First-principles data

[DFT-r2SCAN] AgPbBr3 [Pm], (001) in-plane biaxial strain of +1.2% (remark: doubtful: two programs disagree under PBEsol): maximum distance from Br to its first-shell neighbors = 3.101 Å
[DFT-r2SCAN] Tl2HSeBr [P21/m], (001) in-plane biaxial strain of +2.4%: maximum distance from Br to its first-shell neighbors = 3.203 Å, out-of-plane strain normal to (001) = -2.413 %
[DFT-r2SCAN] Cd3PBrI2 [Pm], +1.5% axial strain in the [010] direction: maximum distance from Br to its first-shell neighbors = 2.867 Å, average lateral strain = -0.537 %
[DFT-r2SCAN] RbK2NaBr4 [P2/m], (001) in-plane biaxial strain of -1.5%: maximum distance from Br to its first-shell neighbors = 3.394 Å, out-of-plane strain normal to (001) = 1.533 %
[HSE06+D3] TeBr3 [Cm], at a pressure of 0.5 GPa: maximum distance from Br to its first-shell neighbors = 2.848 Å, volume strain εV = -6.432 %
[r2SCAN+D3(BJ)] GaCl2Br [C2/m], at a pressure of 1.5 GPa: maximum distance from Br to its first-shell neighbors = 2.261 Å, volume strain εV = -10.84 %
[HSE06+D3] IBrCl2 [P-1], at a pressure of 8 GPa: maximum distance from Br to its first-shell neighbors = 2.442 Å, volume strain εV = -31.75 %
[DFT-PBEsol] RbC2N2Br [C2/m], (001) in-plane biaxial strain of -1.5%: maximum distance from Br to its first-shell neighbors = 2.097 Å
[DFT-HSE06] CsSnFBr2 [P21/m], at a pressure of 6 GPa: maximum distance from Br to its first-shell neighbors = 2.905 Å, volume strain εV = -21.73 %
[HSE06+D3] Al2S2ClBr [Cm], (010) in-plane biaxial strain of -1.2%: maximum distance from Br to its first-shell neighbors = 2.242 Å, out-of-plane strain normal to (010) = 0.179 %
[rVV10] SnBrI3 [P21], at a pressure of 4 GPa: maximum distance from Br to its first-shell neighbors = 2.506 Å, volume strain εV = -18.81 %
[DFT-HSE06] Na2TlInBr4 [P2/m], +1.5% axial strain in the [100] direction: maximum distance from Br to its first-shell neighbors = 3.349 Å, average lateral strain = -0.464 %